## NiTi2 [Fm-3m], (111) surface, 16.7 Å film
PET-OMat-S (machine-learned potential) results
γ$_{surf}$: 1.26 J/m^2

## Fe$_{2}$CoNiB$_{2}$ (iron cobalt nickel boride) [Fmm2], (110) face, 5.4-Å-thick slab
MACE-MPA-0 (machine-learned potential) results
γ$_{surf}$: 2.67 J/m^2

## YTlBr$_{4}$ (yttrium thallium bromide) [Cmmm], (010) face, 10.5-Å-thick slab
PBEsol results
γ$_{surf}$: 0.03 J/m^2

## FeSi-type AuBe (001) surface, 11.6-Å-thick slab
r²SCAN+D3(BJ)-ATM results
γ$_{surf}$: 1.36 J/m^2